DFT results

rev-vdW-DF2//r²SCAN+rVV10 predicts that atomic Cl adsorbed on α-cristobalite SiO2(101) with 4.9 OCH3 per nm² (coverage 0.61 per nm², reacted: CH3Cl (with CH3 from the surface, unbound)) (remark: not checked against measurements; other products may be lower) has an adsorption energy with surface reaction, referenced to the gas-phase molecule (exothermic negative) of -0.86 eV.